r²SCAN run on Ni3Zn2Ga in No. 164 finished: permittivity at 633 nm (ε1) = -5.1, permittivity at 633 nm (ε2) = 11
r²SCAN+rVV10 run on SbAs in R-3m finished: permittivity at 633 nm (ε1) = 5.1, permittivity at 633 nm (ε2) = 34
r²SCAN run on Mg3Al2 in No. 213 finished: permittivity at 633 nm (ε1) = -35, permittivity at 633 nm (ε2) = 24
r²SCAN run on LaScRh in No. 129 finished: permittivity at 633 nm (ε1) = 5.0, permittivity at 633 nm (ε2) = 15
r²SCAN run on ScPd6Pb in No. 123 finished: permittivity at 633 nm (ε1) = 4.8, permittivity at 633 nm (ε2) = 30
r²SCAN run on Tb2Ni3Si5 in No. 72 finished: permittivity at 633 nm (ε1) = 3.7, permittivity at 633 nm (ε2) = 18
r²SCAN run on Y3Rh4Ge4 in No. 71 finished: permittivity at 633 nm (ε1) = -0.77, permittivity at 633 nm (ε2) = 18
r²SCAN run on NbV3Mo4 in P4/mmm finished: permittivity at 633 nm (ε1) = -1.1, permittivity at 633 nm (ε2) = 28